When rhombohedral MoB₂(101̄4)/orthorhombic Ba₃P₄(010) is calculated with r²SCAN+rVV10 with HSE06 band edges (remark: this method failed a lab check: a barrier's change between two metals on one substrate), the electron barrier is 0.26 eV and the hole barrier is 0.81 eV.
When cubic ScRh₃(111)/trigonal SnS₂(0001) is calculated with r²SCAN+rVV10 with HSE06 band edges (remark: this method failed a lab check: a barrier's change between two metals on one substrate), the electron barrier is 0.42 eV and the hole barrier is 1.86 eV.
When Ta₅Si₃/Si(111), with Ir segregation is calculated with r²SCAN with HSE06 band edges (remark: this method failed its lab check), the electron barrier is 0.60 eV and the hole barrier is 0.51 eV.
We ran hybrid DFT (HSE06) on Si(111)/WSi₂(110) heterointerface with Ge atoms occupying Si sites (1.95 × 10¹⁴ atoms per square centimeter) (remark: an idealized interface; the same calculation in r2SCAN failed its lab check) and found that its electron barrier is 0.43 eV and its hole barrier is 0.73 eV.